According to r2SCAN+rVV10, Ta(NMe2)5 adsorbed on amorphous Al2O3 with 7.2 OH per nm² (intact molecule, surface coverage 0.45 nm^-2) (remark: partly dissociated, with a bond stretched by over 18%; one small patch, and a learned potential made the glass; the surface is metastable, as it has a lower form; at best metastable, as a reacted form is lower in r2SCAN+rVV10; a bond of the surface opens) has a shortest bond from adsorbate Ta to surface O of 2.10 Å, a shortest bond from adsorbate N to surface Al of 2.00 Å, a largest change in Ta-N bond length on adsorption of 0.388 Å, a largest change in C-N bond length on adsorption of 0.022 Å and a largest change in C-H bond length on adsorption of -0.016 Å.
According to r2SCAN+rVV10, Ta(NMe2)5 adsorbed on Si(100)-(2×1), with one OH and one H on each dimer, and every OH on the same side of the row (intact molecule, surface coverage 0.85 nm^-2) has a shortest bond from adsorbate Ta to surface O of 2.55 Å, a shortest hydrogen bond (O-H···N, from the surface's H to the acceptor) of 1.69 Å, a largest change in Ta-N bond length on adsorption of 0.117 Å and a largest change in C-N bond length on adsorption of 0.021 Å.
According to r2SCAN+rVV10, Ta(NtBu)(NEt2)3 adsorbed on bare anatase TiO2(101) (intact molecule, surface coverage 0.52 nm^-2) has a shortest bond from adsorbate Ta to surface O of 2.43 Å, a shortest bond from adsorbate N to surface Ti of 2.15 Å, a largest change in Ta-N bond length on adsorption of 0.240 Å, a largest change in C-N bond length on adsorption of 0.041 Å and a largest change in C-H bond length on adsorption of 0.019 Å.